DFT (r2SCAN) gives ScCo4Si (P-6m2) (biaxially strained by +2.4% in the (0001) plane) a DOS within ~0.2 eV of E_F of 0.656 states/eV per atom, a spin polarization near the Fermi level of -41.32 % and a largest local spin magnetic moment μ_spin of 1.849 μ_B. DFT (PBE) gives CaCdSn2 (P4/mmm) (biaxially strained by +1.2% in the (001) plane) a DOS within ~0.2 eV of E_F of 0.412 states/eV per atom, an elastic strain energy of 1.280 meV atom⁻¹ and a direction-averaged in-plane stress σ_ip (positive for tension) of 0.846 GPa.